* ordered InAs0.875Sb0.125 in #121, substitutional Sn impurity at the In site (next to 3 As and 1 Sb), site fraction 1/16: HSE calculated energy gap between occupied and unoccupied states 0.000 eV
* BeCd4Te5 in Imm2, neutral Te vacancy (next to 1 Be), 30-atom cell: BEEF-vdW calculated largest spacing between adjacent energy levels near the Fermi level 1.148 eV, calculated energy gap between occupied and unoccupied states 1.148 eV
* C2NH8Br in P21/m, Se substituting for Br, 1 in 4: rVV10 net spin magnetisation per cell 1 μ_B, maximum local spin moment 0.487 μ_B
* SrHI, substitutional S impurity at the I site in a sheet, site fraction 1/8: HSE (remark: doubtful: two programs disagree under PBEsol) maximum local spin moment 0.730 μ_B